* bixbyite In2O3 [Ia-3], Nb on In's site, C2-symmetric In site, charge +2: HSE Nb–O distance to the 2 nearest O neighbors 1.93 angstrom, Nb–O bond-stretching force constant (2 nearest O neighbours) 10.3 eV/Å², Nb–O distance (3rd to 4th nearest O atoms) 1.96 angstrom, k_stretch(Nb–O) for the 3rd–4th nearest O 9.2 eV/Å², Nb–O distance (5th to 6th nearest O atoms) 2.15 angstrom, Nb–O stretching force constant for the 5th to 6th nearest O atoms 1.7 eV/Å²
* amorphous indium gallium zinc oxide with an atomic ratio of In:Ga:Zn = 4:2:3, O atom (bonded to 2 In, 1 Ga and 1 Zn; 3.22 Å from the defect) at interstitial H (charge -1; as H on metal; nearest metals In at 1.7 Å, In at 2.4 Å, In at 3.1 Å, Zn at 3.3 Å and Zn at 3.6 Å): LAK on r2SCAN geometries (remark: such values missed their lab check; a learned potential made the glass; usually not the lowest form at this charge) ¹⁷O quadrupole coupling C_Q (eQV_zz/h) -2.32 MHz
* unimolecular gas-phase decomposition of the rearranged SiClBrI2 monocation to SiClI2⁺ + Br: ωB97M-V//ωB97X-D3(BJ) (remark: not checked against measurements) dissociation energy at 0 K 1.64 eV
* Si0.5Ge0.5(100)-(2×1) surface, each dimer atom capped by one F, etch step (*Si)2(*SiF)GeF + HF(g) → (*Si)2GeF2 + *SiHF (HF breaking the Ge-Si dimer bond), initial bond lengths at one Ge site: Ge–F 1.74 Å, Ge–Si 2.40, 2.41, 2.46 Å, cell area 1.22 nm²: transition-state theory on rev-vdW-DF2//r2SCAN+rVV10 (remark: r2SCAN+rVV10 missed its lab check on barriers; one random arrangement of the alloy) log10(rate/s⁻¹) per free site, from the gas at 1 Torr and 25 °C -14.4, log10(rate/s⁻¹) per free site, from the gas at 1 Torr and 250 °C -6.9, log10(rate/s⁻¹) per free site, from the gas at 1 Torr and 600 °C -2.8, log10 of the rate constant (s⁻¹) from the adsorbed state at 25 °C -9.5, log10 of the rate constant (s⁻¹) from the adsorbed state at 250 °C 0.2, log10 of the rate constant (s⁻¹) from the adsorbed state at 600 °C 5.3
* CsCl-type RuAl(110) with a flat, clean surface, primitive surface cell: r2SCAN + Boltzmann transport (remark: this method missed its lab check on pure metals) surface diffuseness 1 − p (0 = fully specular) 0.417, Δρ·d per surface, thick-film limit, averaged over current directions 4.55 μΩ cm nm, Δρ·d per surface, thick-film limit, I ∥ [001] 0.53 μΩ cm nm, Δρ·d per surface, thick-film limit, I ∥ [1-10] 8.55 μΩ cm nm, surface diffuseness 1 − p of the unrelaxed structure (0 = fully specular) 0.420, excess resistivity × film thickness per surface, thick-film limit, assuming completely diffuse surface scattering 10.91 μΩ cm nm
* gas-phase protolysis Ir(acac)(cod) + HI → Ir(cod)I + Hacac, Hacac: acetylacetone (enol), acac: acetylacetonate, cod: 1,5-cyclooctadiene: PW6B95-D3(BJ)//ωB97X-D3(BJ) (remark: the same calculation in ωB97M-V missed its lab check on transition metals' reaction enthalpies) enthalpy of reaction at 298 K 33.7 kJ mol⁻¹
* gas-phase reaction SnH3Br → SnH2 + HBr: transition-state theory on ωB97M(2)//PBE0-D3(BJ) (remark: not checked against measurements) log10 of the HPL rate constant k∞ in s⁻¹ at 200 °C -8.6, log10 of the HPL rate constant k∞ in s⁻¹ at 300 °C -4.6, log10 of the HPL rate constant k∞ in s⁻¹ at 400 °C -1.8
* RP-phase Sr2HfO4, (001) film, +2% epitaxial strain, P42/ncm phase, ideal RP cell axes, a ≤ b: r2SCAN+rVV10 (remark: not checked against measurements) unit cell parameter a 4.185 angstrom, b 4.185 angstrom, unit-cell dimension c 12.349 angstrom, Vf.u. 108.14 Å^3, average bond angle at anions shared by neighboring octahedra 170.7 deg
* the reactant complex of the gas-phase reaction Hf(CH3O)3Cp + SiH(NH2)3 → HfH(CH3O)3 + Si(NH2)3(cyclo[CHCHCHCHCH]), singlet; second reactant: a molecular model of a hydride on nitride; surface modeled: silicon nitride: ωB97X-D3(BJ) hafnium–carbon distance for the bond that the reaction cleaves 2.49 angstrom, Mayer bond order of the Hf–C bond broken in the reaction 1.65, silicon–hydrogen distance for the bond that the reaction cleaves 1.49 angstrom, Mayer bond order of the Si–H bond broken in the reaction 0.95, r_Hf–H (bond formed during the reaction) 3.55 angstrom, Mayer bond index of the Hf-H bond that the reaction creates 0.04
* gaseous ScF, name: scandium monofluoride: PBE0-D3(BJ)//ωB97X-D3(BJ) (remark: not checked against measurements; not a one-electron transition, so may not be a spectrum's first strong band) ionisation energy (vertical) 6.43 eV
* amorphous indium gallium zinc oxide with an atomic ratio of In:Ga:Zn = 1:3:2, O atom (bonded to 2 In, 1 Ga and 1 Zn; 3.84 Å from the defect) at an O vacancy (charge +2; the missing O was bonded to 1 In, 1 Ga and 1 Zn; nearest metals Zn at 2.4 Å, In at 2.5 Å, Ga at 2.8 Å, Zn at 3.1 Å and Zn at 3.3 Å): LAK on r2SCAN geometries (remark: such values missed their lab check; a learned potential made the glass) ¹⁷O quadrupole coupling C_Q (eQV_zz/h) 2.47 MHz
* melt-quenched amorphous InGaZnO4 (quench rate 270 K/ps), O atom (bonded to 3 In and 1 Ga; 3.34 Å from the defect) at an O vacancy holding one H (charge +1; as H on metal; the missing O was bonded to 2 In and 1 Ga; nearest metals Ga at 1.9 Å, In at 2.3 Å, In at 2.6 Å, Zn at 2.8 Å and In at 3.1 Å): LAK on r2SCAN geometries (remark: such values missed their lab check; a learned potential made the glass) ¹⁷O quadrupole coupling C_Q (eQV_zz/h) 1.75 MHz
* reaction Ti(N(CH3)2)2Cl2* → Ti(N(CH3)2)Cl2* + N(CH3)2* on Si-terminated C54-TiSi2(111) precovered with 17.6 Si per nm², supercell area of 1.36 nm²: harmonic transition-state theory on RPBE//rev-vdW-DF2 (remark: the layer has a lower arrangement that the search missed; the saddle has no imaginary mode on a rigid slab; counts from the reactant's rearranged layer; the search may have missed a lower arrangement of the layer; DFT didn't follow the whole path) log10 of the reactive sticking coefficient at 300 °C -13.7
* Ni in place of one Si atom 3.0 Å below the Co/Si-terminated CoSi(100) surface: rev-vdW-DF2 signed vertical distance of Ni above the clean slab's top atoms -2.99 angstrom, off-site displacement of Ni 0.02 angstrom, minimum Ni–Co interatomic distance 2.41 angstrom, minimum Ni–Si interatomic distance 2.57 angstrom, atoms-in-molecules (AIM) charge of nickel -0.09 e, largest shift in a host atom's position 0.18 angstrom
* α-aluminum oxide [R-3c, rhombohedral], point defect La_Al, charge +1, spin 1/2, about C1 symmetry, nucleus: Al with 6 O at 1.84 to 1.98 Å, 1.88 Å from the atom with the most spin: HSE (remark: the isotropic part lacks core polarization) ²⁷Al isotropic hyperfine coupling constant -11.0 MHz, axial hyperfine coupling constant b of ²⁷Al with A∥ = a + 2b 0.74 MHz
* gaseous AuBr⁻, doublet, anion of: gold monobromide: ωB97X-D3(BJ) Hirshfeld atomic charge of Au -0.43 e, Hirshfeld atomic charge of Br -0.57 e, integrated spin density on the Au atom (Hirshfeld partitioning) 0.84, integrated spin density on the Br atom (Hirshfeld partitioning) 0.16
* EtSH adsorbed on β-Si3N4(0001) with 6.0 NH2 and 6.0 NH per nm², molecular adsorbate, areal density 0.67 nm⁻²: RPBE-D3//r2SCAN+rVV10 (remark: not checked against measurements) E_ads (negative for stable adsorption) -0.43 eV
* gas-phase reaction Ru(acac)2(CO)2 → Ru(acac)(CO)2 + acac, acac: acetylacetonato: a collision-limit estimate on CCSD(T)//PBE0-D3(BJ) (remark: not checked against measurements) log₁₀ of the upper-bound high-pressure-limit rate coefficient in s⁻¹ at 200 °C -13.5, log₁₀ of the upper-bound high-pressure-limit rate coefficient in s⁻¹ at 300 °C -7.3, log₁₀ of the upper-bound high-pressure-limit rate coefficient in s⁻¹ at 400 °C -3.0
* Br substituting for one Ru atom 2.3 Å beneath the stepped Ru(10-15) surface: rev-vdW-DF2 (remark: this method missed its lab check on pure metals; metastable, as the impurity lies over 1 eV lower away from the site) E_f(Br_Ru) vs. HBr(g) − 0.5 H2(g) and solid Ru 3.93 eV, energy of segregation from the corresponding site 3.9 Å deep to this site (negative if favorable) -0.14 eV
* carbon (C) [Fd-3m, cubic], point defect La_C, q = +1, n_def = 1 × 10²⁰ cm⁻³, no scattering by free carriers: r2SCAN + T-matrix and Boltzmann transport (remark: this method missed its lab check on dopants that give free carriers) mean phonon-defect scattering rate τ⁻¹ at a frequency of 4 THz 21 ns⁻¹, mean phonon-defect scattering rate τ⁻¹ at a frequency of 6 THz 410 ns⁻¹, mean phonon-defect scattering rate τ⁻¹ at a frequency of 8 THz 330 ns⁻¹, mean phonon-defect scattering rate τ⁻¹ at a frequency of 12 THz 76 ns⁻¹, mean phonon-defect scattering rate τ⁻¹ at a frequency of 16 THz 140 ns⁻¹, mean phonon-defect scattering rate τ⁻¹ at a frequency of 24 THz 180 ns⁻¹
* Rh2As [Fm-3m, cubic]: r2SCAN + Boltzmann transport with electron-phonon scattering (remark: this method missed its lab check) phonon-limited electrical resistivity at 295 K 4.44 uOhm cm, phonon-limited electron mean free path at 295 K, calculated as ρλ divided by the phonon-limited resistivity 23.2 nm
* gas-phase dissociative electron attachment e⁻ + MoOCl(NEtMe) → MoCl(NEtMe)⁻ + O: ωB97M-V//ωB97X-D3(BJ) (remark: not checked against measurements; a ground state's spin is unsure) thermodynamic energy threshold E_thr at 0 K 5.39 eV
* Gd/Ta co-doped tetragonal HfO2 (P42/nmc) with 3.12% Gd and 3.12% Ta on the cation sites, zero external stress, random alloy modelled by one Hf30GdTaO64 SQS: LDA (remark: not checked against measurements; the cell is held, and may deform if free) mean high-frequency relative permittivity 5.23
* the gas-phase dissociative ionization e⁻ + Rh(acac)(chd) → Rh(acac)⁺ + chd + 2 e⁻, acac: acetylacetonato, chd: 1,3-cyclohexadiene: PBE0-D3(BJ)//ωB97X-D3(BJ) (remark: not checked against measurements) thermodynamic energy threshold E_thr at 0 K 10.02 eV